Computed values

Na2TlNbO4 in I-42m, #121, (110) plane strained biaxially by +2%, remaining dimensions unchanged | mTASK | calculated Eg^dir: 5.705 eV
1T-Gd2CCl2 | LDA+U | maximum local spin moment: 6.883 μB